DFT-r2SCAN run on monoclinic ZrAg2KCsS4 (P2, monoclinic), +1.2% biaxial strain in the (010) plane finished: lattice constant a = 6.203 Å, lattice constant b = 6.071 Å, lattice constant c = 7.415 Å, density = 3.874 g/cm³, mean distance to the nearest neighbour = 2.708 Å, shortest distance from S to its first shell of neighbours = 2.423 Å
DFT-r2SCAN run on trigonal ordered Sn0.375Ge0.25Si0.375 (P3m1, trigonal) finished: lattice constant a = 4.147 Å, lattice constant c = 13.94 Å, density = 4.682 g/cm³, mean distance to the nearest neighbour = 2.513 Å
DFT-r2SCAN run on hexagonal AuAgCs2Te2 (P-6m2, hexagonal), +0.5% uniaxial strain along [0001] finished: lattice constant a = 4.794 Å, lattice constant c = 11.30 Å, density = 6.097 g/cm³, mean distance to the nearest neighbour = 3.163 Å, shortest distance from Te to its first shell of neighbours = 2.768 Å, longest distance from Te to its first shell of neighbours = 2.768 Å
DFT-r2SCAN run on rhombohedral Ni3PtO6 (R3, rhombohedral), +1% biaxial strain in the (0001) plane finished: lattice constant a = 5.041 Å, lattice constant c = 13.34 Å, density = 7.925 g/cm³, mean distance to the nearest neighbour = 1.935 Å, shortest distance from O to its first shell of neighbours = 1.914 Å, longest distance from O to its first shell of neighbours = 2.162 Å